Computed values

When MoO2Cl2 adsorbed on a full inhibitor layer of dichlorodimethylsilane (bound by SiMe2Cl2 + H* → SiC2H6Cl* + HCl; 2.8 per nm²), less one molecule per cell, on amorphous SiO2 with 4.1 OH/nm² (surface cell area 1.45 nm²) is calculated with r²SCAN+rVV10 (remark: not checked against measurements; one patch of a glass that a learned potential made; the slab has a lower form), the molecular adsorption energy (negative if bound) is -0.71 eV.
When MoOF4 adsorbed on clean Ru(0001) (surface cell area 1.01 nm²) is calculated with RPBE//r²SCAN+rVV10 (remark: not checked against measurements; the adsorbed molecule has a nearly broken bond), the molecular adsorption energy (negative if bound) is -0.31 eV.
When MoO2Cl2 adsorbed on a full inhibitor layer of hexanethiol (bound by HexSH + OH* → C6H13S* + H2O; 4.5 per nm²), less one molecule per cell, on amorphous Al2O3 with 7.2 OH/nm² (surface cell area 1.11 nm²) is calculated with optB88-vdW//r²SCAN+rVV10 (remark: not checked against measurements; includes a rearrangement of the surface; one patch of a glass that a learned potential made; the slab has a lower form), the molecular adsorption energy (negative if bound) is -0.65 eV.
We ran ωB97M-V//r²SCAN+rVV10 on bis(cyclopentadienyl)ruthenium adsorbed on amorphous HfO2 with 6.7 OH/nm² (surface cell area 1.19 nm²) (remark: not checked against measurements; one patch of a glass that a learned potential made) and found that its molecular adsorption energy (negative if bound) is -1.16 eV.